When Heusler YAu2In (Fm-3m) is calculated with r2SCAN, the B0 is 101 GPa.